First-principles data

HfTiTe6 (Pm) / r2SCAN+rVV10 / wavenumber of the lowest-lying optical phonon at the Brillouin zone centre (negative if imaginary): 36.01 1/cm